Computed values

Within PET-MAD-S 1.6 (machine-learned potential), BaSiF6 in Fm-3m is found to have a ΔH<sub>f</sub> of -3.77 eV/atom. Measurements on BaSiF6 (R-3m) find a formation enthalpy of -3.749 eV/atom (298 K).
Within DFT-LDA, ordered In<sub>0.25</sub>Al<sub>0.75</sub>Sb in Pmm2 (uniaxially strained by +0.8% along [100]) is found to have a calculated minimum vertical band gap of 0.985 eV.
Within HSE06 hybrid DFT, CdInSbSe in R3m is found to have a calculated E<sub>gap</sub> of 0.42 eV.
Within HSE06 hybrid DFT, zincblende aluminum arsenide ([001], [110] shear strain component = +4.5%) is found to have a calculated minimum vertical band gap of 2.618 eV. In experiments on unstrained AlAs (F-43m), the smallest direct gap is 3.02 eV (300 K).